formula  symmetry  theory  magnetic moment [μB/atom]
H2V2O5  C2/m, #12  OFR2  0.22